B3LYP-D4/C-PCM gives the first intermediate in the aqueous cleavage of the Si-N bond of Si(NHSiH3)F2-NHSiH3 (a cluster model of silicon nitride) by acid hydrolysis with H3O⁺ (3 further explicit waters, etchant at 1 mol/L, associative path; at this point: adduct) a length of the Si–N bond to the leaving group of 1.860 Å, a new Si–O bond length of 1.725 Å and an angle subtended at the central atom by the added group and the leaving group of 112 degrees. B3LYP-D4/C-PCM gives the intermediate in the aqueous cleavage of the Si-N bond of SiH-NH at a corner of the cage Si4(NH)6, whose other corners bear H (a cluster model of silicon nitride) by water (3 further explicit waters, in pure water, associative path; at this point: adduct) a length of the Si–N bond to the leaving group of 1.954 Å, a new Si–O bond length of 1.782 Å and an angle subtended at the central atom by the added group and the leaving group of 89 degrees. B3LYP-D4/C-PCM predicts that the second transition state in the aqueous cleavage of the Si-N bond of Si(NHSiH3)2(NH2)-NH2 (a cluster model of silicon nitride) by acid hydrolysis with H3O⁺ (3 further explicit waters, etchant at 1 mol/L, associative path; at this point: H transfer) has a length of the Si–N bond to the leaving group of 1.755 Å and an abs(ν_imag) of 202 cm-1. B3LYP-D4/C-PCM gives the sixth transition state in the aqueous cleavage of the Si-N bond of Si(NH2)3-NHSiH3 (a cluster model of silicon nitride) by HF with HCl (3 further explicit waters, etchant at 1 mol/L, its parts already together, associative path; at this point: Si-N breaks) a length of the Si–N bond to the leaving group of 2.689 Å and an abs(ν_imag) of 98 cm-1.